DD-r2SCAN gives C on O's site next to C on O's site in HfZrO4 (Pc) (an ordered alloy, in its lowest form at each charge) (remark: not checked against measurements) a relaxation volume (charge +2, Fermi level at the valence band top) of 7.5 Å³, a relaxation volume (charge +2, Fermi level at the conduction band bottom) of 11.8 Å³, a slope of the formation energy with tensile biaxial strain in the (001) plane (charge +2, Fermi level at the valence band top) of -101 meV/% and a slope of the formation energy with tensile strain under uniaxial stress along [100] (charge +2, Fermi level at the valence band top) of 0 meV/%.

r2SCAN predicts that antimony replacing tin complexed with nitrogen replacing oxygen in rutile SnO2 (P42/mnm) (global-minimum configuration found for each charge state) (remark: not checked against measurements) has a relaxation volume (charge +1, Fermi level at the valence band top) of 0.0 Å³ and a relaxation volume (charge +1, Fermi level at the conduction band bottom) of 8.5 Å³.

DD-r2SCAN predicts that Ca on Hf's site next to Si on Hf's site in monoclinic HfO2 (P21/c) (in its lowest form at each charge) (remark: not checked against measurements) has a relaxation volume (charge -2, Fermi level at the valence band top) of 11.4 Å³, a relaxation volume (charge -2, Fermi level at the conduction band bottom) of 8.9 Å³, a slope of the formation energy with tensile biaxial strain in the (001) plane (charge -2, Fermi level at the valence band top) of -117 meV/% and a slope of the formation energy with tensile strain under uniaxial stress along [100] (charge -2, Fermi level at the valence band top) of -205 meV/%.

HSE06 predicts that ruthenium replacing gallium in cubic GaP (global-minimum configuration found for each charge state) (remark: not checked against measurements) has a relaxation volume (charge +1, Fermi level at the valence band top) of -3.5 Å³, a relaxation volume (charge +1, Fermi level at the conduction band bottom) of -6.8 Å³, a slope of the formation energy with tensile biaxial strain in the (001) plane (charge +1, Fermi level at the valence band top) of 22 meV/% and a slope of the formation energy with tensile strain under uniaxial stress along [110] (charge +1, Fermi level at the valence band top) of 11 meV/%.